DFT results

Compound & Space group & Theory & Remark & Energy of mixing from K2AuP and K2AgP in the Cmcm structure [meV/atom] \\
\hline
K$_{4}$AgAuP$_{2}$ & C2/m & AM05 & doubtful: it includes the strain energy of another functional's geometry & -2.416 \\